Simulation summary

formula & space group & theory & result \\
\hline
Zr$_{8}$C$_{5}$N$_{3}$ & R$\bar{3}$m & r²SCAN & electrons per atom (filled shells, Zr 4d) 2.6; band centre from the Fermi level (filled shells, Zr 4d) -3.84 eV; electrons per atom (filled shells, C 2p) 3.3; band centre from the Fermi level (filled shells, C 2p) -3.23 eV; electrons per atom (filled shells, N 2p) 4.2; band centre from the Fermi level (filled shells, N 2p) -4.64 eV \\
CsCa(N$_{3}$)$_{3}$·H$_{2}$O & P$\bar{1}$ & r²SCAN & electrons per atom (filled shells, H 1s) 0.4; band centre from the valence band top (filled shells, H 1s) -7.74 eV \\
BaRh$_{5}$As$_{2}$ & Immm & r²SCAN & electrons per atom (filled shells, Ba 5p) 5.9; band centre from the Fermi level (filled shells, Ba 5p) -12.98 eV; electrons per atom (filled shells, Rh 4d) 8.4; band centre from the Fermi level (filled shells, Rh 4d) -2.30 eV; electrons per atom (filled shells, As 4s) 1.6; band centre from the Fermi level (filled shells, As 4s) -12.25 eV \\
W$_{3}$Mo$_{5}$ & Im$\bar{3}$m & r²SCAN & electrons per atom (filled shells, W 5d) 4.8; band centre from the Fermi level (filled shells, W 5d) -3.07 eV; electrons per atom (filled shells, Mo 4d) 5.2; band centre from the Fermi level (filled shells, Mo 4d) -3.02 eV \\
YZn4Si2 & Cmmm & r²SCAN & electrons per atom (filled shells, Y 4d) 2.5; band centre from the Fermi level (filled shells, Y 4d) -3.25 eV; electrons per atom (filled shells, Zn 3d) 10; band centre from the Fermi level (filled shells, Zn 3d) -8.27 eV; electrons per atom (filled shells, Si 3p) 3.5; band centre from the Fermi level (filled shells, Si 3p) -4.20 eV \\
YBi$_{5}$ & Cmmm & r2SCAN+rVV10 & electrons per atom (filled shells, Y 4d) 2.2; band centre from the Fermi level (filled shells, Y 4d) -2.65 eV; electrons per atom (filled shells, Bi 6s) 1.9; band centre from the Fermi level (filled shells, Bi 6s) -11.03 eV; electrons per atom (filled shells, Bi 6p) 3.1; band centre from the Fermi level (filled shells, Bi 6p) -2.92 eV \\
Ti$_{2}$VC$_{3}$ & Immm & r²SCAN & electrons per atom (filled shells, Ti 3d) 2.8; electrons per atom (filled shells, V 3d) 3.7; band centre from the Fermi level (filled shells, V 3d) -3.50 eV; electrons per atom (filled shells, C 2p) 3.3; band centre from the Fermi level (filled shells, C 2p) -3.76 eV \\
Y$_{2}$NbRh$_{5}$Ga$_{2}$ & P4/mbm & r²SCAN & electrons per atom (filled shells, Y 4d) 2.0; band centre from the Fermi level (filled shells, Y 4d) -2.82 eV; electrons per atom (filled shells, Nb 4d) 3.9; band centre from the Fermi level (filled shells, Nb 4d) -2.97 eV; electrons per atom (filled shells, Rh 4d) 8.3; band centre from the Fermi level (filled shells, Rh 4d) -2.79 eV \\
AcBi$_{2}$O$_{4}$At & P4/mmm & r²SCAN & electrons per atom (filled shells, Ac 5f) 0.4; band centre from the valence band top (filled shells, Ac 5f) -2.73 eV; electrons per atom (filled shells, O 2p) 4.8; band centre from the valence band top (filled shells, O 2p) -2.72 eV; electrons per atom (filled shells, At 6p) 5.4; band centre from the valence band top (filled shells, At 6p) -1.47 eV \\
Li2CaZrF8 & I-4 & r²SCAN & electrons per atom (filled shells, Zr 4d) 1.4; band centre from the valence band top (filled shells, Zr 4d) -2.76 eV; electrons per atom (filled shells, F 2p) 5.7; band centre from the valence band top (filled shells, F 2p) -1.43 eV \\
MgTi2In4 & I4/mmm & r²SCAN & electrons per atom (filled shells, Ti 3d) 2.9; band centre from the Fermi level (filled shells, Ti 3d) -1.44 eV; electrons per atom (filled shells, In 5s) 1.2; band centre from the Fermi level (filled shells, In 5s) -5.91 eV; electrons per atom (filled shells, In 5p) 2.4; band centre from the Fermi level (filled shells, In 5p) -2.91 eV \\
CaY$_{3}$Mn$_{4}$O$_{12}$ & Pm & r2SCAN+U & electrons per atom (filled shells, Y 4d) 1.2; band centre from the Fermi level (filled shells, Y 4d) -4.48 eV; electrons per atom (filled shells, Mn 3d) 4.9; band centre from the Fermi level (filled shells, Mn 3d) -4.58 eV; electrons per atom (filled shells, O 2p) 5.0; band centre from the Fermi level (filled shells, O 2p) -3.99 eV \\